Simulation summary

TiGeSi (001) (space group C2/c), 8.7 Å film by DFT-LDA => DOS within ~0.2 eV of E_F 0.742 states/eV per atom
L12 Fe3Ni (space group Pm-3m), (111) surface, 8.1 Å film by revPBE => DOS within ~0.2 eV of E_F 1.224 states/eV per atom, DOS spin polarization near E_F -28.27 %, maximum local spin moment 2.676 μB